[AM05] ScV2 (P6/mmm): density of states within about 0.2 eV of the Fermi level = 1.063 states/eV per atom, mean Fermi velocity = 2.637 10⁵ m/s